Calculated properties

Formula	Symmetry	System	Method	Remark	Result
Pd₃AuSn₆	R-3m	(11-20) face, thickness t = 6.6 Å	DFT-r2SCAN	-	average distance from each atom to its closest neighbor 2.704 Å; z_max − z_min of the slab's atomic positions 4.834 Å; minimum interatomic distance 2.624 Å
VCrRuGa	F-43m	-	DFT-PBEsol	doubtful	magnetization M 0.48 μB/atom
Hf₂Ta₃VC₆	C2/m	-	HSE12s	-	mean density of states in a window of roughly ±0.4 eV centred on EF 0.237 states/eV per atom
Ti₄AuIn₃	P4/mmm	-	DFT-HSE06	-	computed energy band gap 0.00 eV
CaHOAt	C2/m	tellurium at the astatine position (Te_At), substituted fraction x = 1/8	DFT-HSE06	-	computed largest spacing between adjacent energy levels near the Fermi level 3.049 eV; computed occupied-unoccupied gap 0.000 eV
CsAcS₂	R3m	neutral sulfur vacancy (V_S) (site 2 of 2), 28-atom supercell	DFT-HSE06	-	computed largest spacing between adjacent energy levels near the Fermi level 2.970 eV; computed occupied-unoccupied gap 0.669 eV; total magnetic moment per cell 0.000 μ_B; maximum site-projected spin moment 0.005 μ_B
Ti2Ag	I4/mmm	Na substituting for Ag, 1 in 9	DFT-HSE06	-	energy of substitution 1.66 eV
CsPO₂H₂	Pnma	antimony at the phosphorus position (Sb_P), substituted fraction x = 1/8	DFT-PBEsol	-	energy of substitution 4.11 eV